4H-SiC (P63mc), Mo on Si's site, 4H polytype, charge 0, spin 1, on the quasi-cubic site of Si, about C3v symmetry, nucleus: C with 3 Si at 1.87 Å and 1 Mo at 2.07 Å, 2.07 Å from the atom with the most spin
functional: PBEsol on HSE06 geometries
isotropic ¹³C hyperfine coupling a: -11.3 MHz
axial ¹³C hyperfine coupling b (A∥ = a + 2b): -0.23 MHz
net spin on the atom (in its Voronoi cell): 0.052 electrons